DFT results

Q: What does DFT (r2SCAN) give for the (01-18) Ni3Si4 surface (R-3m) (no spin)?
A: The work function φ is 4.5 eV.